Calculated properties

We ran DFT (r2SCAN) on Cr on C's site in Si2CN4 (space group Aea2) (remark: this charge state isn't settled) and found that its Bader charge of the Cr atom in charge state -1 is 1.61 e.
We ran DFT (r2SCAN) on a chromium dopant on an yttrium site in rhombohedral yttrium oxyfluoride and found that its Bader charge of the Cr atom in charge state +3 is 2.21 e, its Bader charge of the Cr atom in charge state +2 is 2.12 e, its Bader charge of the Cr atom in charge state +1 is 2.00 e, its Bader charge of the Cr atom in charge state 0 is 1.83 e, its Bader charge of the Cr atom in charge state -1 is 1.42 e and its Bader charge of the Cr atom in charge state -2 is 1.01 e.